| crystal | symmetry | system | functional | result |
|---|---|---|---|---|
| Sn2Ge2SeSTe2 | No. 6 | superlattice with a 1 + 1 repeat | rev-vdW-DF2 | average distance between Se and its 3 nearest neighbours 2.698 Å; average distance between S and its 3 nearest neighbours 2.579 Å |
| Rh-Ni-Cu compound RhNiCu | No. 44 | - | GGA-PBEsol | density of states within about 0.4 eV of the Fermi energy 1.306 states/eV per atom; spin polarisation in the vicinity of the Fermi level -30.40 %; max. atomic spin moment m_s 0.650 μ_B |